Q: What does hybrid DFT (HSE06) give for polar orthorhombic (Pca21) Hf0.5Zr0.5O2 with Sc on 3.12% of the cation sites and Ta on 3.12% of the cation sites (stress-free, one quasi-random Hf15Zr15ScTaO64 cell) (remark: not checked against measurements)?
A: The isotropic aggregate bulk modulus, (KV + KR)/2 is 212 GPa and the shear modulus (Voigt–Reuss–Hill average) is 113 GPa.

Q: What does r2SCAN+rVV10 give for monoclinic Hf0.5Zr0.5O2 of space group P21/c doped with La (6.25% of cation sites) and Ga (6.25% of cation sites), compensated by vacancies on 3.12% of O sites (relaxed lattice parameters and positions (zero stress), one Hf14Zr14La2Ga2O62 SQS, no configurational averaging) (remark: not checked against measurements)?
A: The isotropic aggregate bulk modulus, (KV + KR)/2 is 164 GPa and the shear modulus (Voigt–Reuss–Hill average) is 80 GPa.

Task: estimate the hybrid DFT (HSE06) result for polar orthorhombic (Pca21) HfO2 with Sc on 18.8% of the cation sites and compensating vacancies on 4.69% of the O sites (stress-free, one quasi-random Hf26Sc6O61 cell) (remark: not checked against measurements; the polar phase is strongly distorted; a more distorted form of the stress-free polar phase is lower).
Answer: isotropic aggregate bulk modulus, (KV + KR)/2 191 GPa and shear modulus (Voigt–Reuss–Hill average) 82 GPa

Task: estimate the r2SCAN+rVV10 result for P42/nmc tetragonal Hf0.5Zr0.5O2, Dy on 12.5% of cation sites, compensating O vacancies on 3.12% of O sites (relaxed lattice parameters and positions (zero stress), one Hf14Zr14Dy4O62 SQS, no configurational averaging) (remark: not checked against measurements; the tetragonal cell is distorted, and is tetragonal only on average; nearer to cubic than to tetragonal).
Answer: isotropic aggregate bulk modulus, (KV + KR)/2 220 GPa and shear modulus (Voigt–Reuss–Hill average) 81 GPa